{"compound": "IrInS", "space_group": "Pmn21", "method": "TASK", "m_e* [m0]": 1.48}
{"compound": "C3Sn7", "space_group": "Imm2", "method": "hybrid DFT (HSE06)", "V/N [Å³/atom]": 22.4}
{"compound": "HfTi2Au2NiAl3", "space_group": "Amm2", "method": "DFT-PBEsol", "remark": "doubtful", "electron-phonon interaction constant lambda": 0.493, "electron mean free path at 300 K [nm]": 2.057}
{"compound": "Al2As5BGaIn", "space_group": "Cm", "method": "hybrid DFT (HSE06)", "shortest Al–X distance (X in the first shell) [Å]": 2.420, "d_max from Al to its first coordination shell [Å]": 2.480}